Simulation summary

Mn2NiPdAl4 intermetallic [Pmmm, no. 47], (001) in-plane biaxial strain of +4.5%, no out-of-plane cell relaxation / MACE-MPA-0 (machine-learned potential) / E_strain: 39.29 meV/atom / average of the two in-plane principal stresses (tension taken as positive): 9.597 GPa
Xe [Im-3m, no. 229] / G0W0+BSE / ground-state direct-exciton binding energy: 1.615 eV / energy of the lowest optically active exciton: 7.838 eV / refractive index n at 589 nm with electron-hole interaction: 1.485 [experiment: Xe (solid, Fm-3m): exciton binding energy = 1 eV (Frenkel exciton, gap minus lowest exciton energy), refractive index = 1.485 (at 589 nm, 80 K)]
platinum vanadium selenide (PtV2Se6) [C2/m, no. 12], moments aligned ferromagnetically / r2SCAN+D3(BJ) / density of states within about 0.4 eV of the Fermi energy: 0.402 states/eV per atom / spin polarization ratio near the Fermi energy: 56.88 % / highest spin moment of any atom: 1.398 Bohr magnetons
ordered GeCdSe0.5Te1.5 [P3m1, no. 156] / r2SCAN+rVV10 / enthalpy of formation: -0.1 eV per atom
LaY4 intermetallic [R-3m, no. 166] / PBEsol / cell volume per atom: 31 Å³ per atom
Hf5In2Sn intermetallic [I4/mmm, no. 139] / r2SCAN / cell volume per atom: 21 Å³ per atom
zirconium selenide (ZrSe2), atomically thin sheet / r2SCAN / average in-plane Young's modulus Y_2D: 68.07 N/m
silver tin thallium sulfide (AgSnTlS3) [Cmcm, no. 63], (001) biaxial strain, ε = -0.8% / PBEsol / E_strain: 0.600 meV/atom / average of the two in-plane principal stresses (tension taken as positive): -0.382 GPa
tantalum vanadium niobium silicide (TaV2Nb2Si10) [I4/mmm, no. 139] / MACE-MPA-0 (machine-learned potential) (remark: without LO-TO splitting) / highest optical phonon frequency at Γ: 385 1/cm
OsIn3 intermetallic [P42/mnm, no. 136] / r2SCAN / Debye temperature Θ_D from the average sound velocity: 288.2 K
CaIn [Pm-3m], on the lattice of CaLi / WC+SOC / density of states within about 0.2 eV of the Fermi energy: 0.546 states/eV per atom / mean Fermi velocity ⟨v_F⟩: 8.426 10⁵ m/s
aluminum niobium fluoride (AlNbF8) [Amm2, no. 38] / r2SCAN+D3(BJ) / calculated direct gap E_g,dir: 4.820 eV
beryllium copper scandium telluride (Be2CuScTe4) [I-42m, no. 121], constrained to the Be2CuGaTe4 lattice / DD-r2SCANH / calculated direct gap E_g,dir: 2.108 eV
sodium indium selenide (NaInSe2) [I-42d, no. 122], constrained to the NaInS2 lattice / PBEsol / effective mass of electrons: 0.19 m₀
MgCr5Te8 [F-43m] / MACE-MPA-0 (machine-learned potential) / enthalpy of formation: -0.3 eV per atom
nickel gold telluride (Ni2AuTe6) [P-31m, no. 162] / PBEsol / enthalpy of formation: -0.2 eV per atom